hydroxylated hexagonal La₂O₃(0001) surface with 10.0 OH/nm², reaction O-AlMeCl* + H2O → O-AlCl(OH)* + CH4 (co-reactant's ligand exchange; following O-H* + AlMe2Cl → O-AlMeCl* + CH4; the grafted Al is bonded to one O and one OH of the surface), surface supercell of 1.20 nm² by r2SCAN+rVV10 (remark: the saddle covers only a later part of the step) → Al-O distance at the transition state (a bond that the reaction forms) 1.75 Å, H-O distance at the transition state (a bond that the reaction forms) 0.96 Å, H-C distance at the transition state (a bond that the reaction forms) 1.31 Å, O-H distance at the transition state (a bond that the reaction breaks, shorter of two) 1.35 Å, O-H distance at the transition state (a bond that the reaction breaks, longer of two) 3.25 Å, Al-C distance at the transition state (a bond that the reaction breaks) 2.14 Å
hydroxylated α-Al2O3(0001), with 15.3 bridging OH per nm², reaction O-AlMe(OiPr)* + H2O2 → O-Al(OMe)(OiPr)* + H2O (oxidant's insertion; following O-H* + AlMe2(OiPr) → O-AlMe(OiPr)* + CH4; the grafted Al is bonded to one O and one OH of the surface), 1.37 nm² cell by r2SCAN+rVV10 → Al-O distance at the transition state (a bond that the reaction forms) 1.92 Å, C-O distance at the transition state (a bond that the reaction forms) 2.32 Å, H-O distance at the transition state (a bond that the reaction forms) 2.03 Å, Al-C distance at the transition state (a bond that the reaction breaks) 2.15 Å, O-O distance at the transition state (a bond that the reaction breaks) 1.77 Å, O-H distance at the transition state (a bond that the reaction breaks) 0.96 Å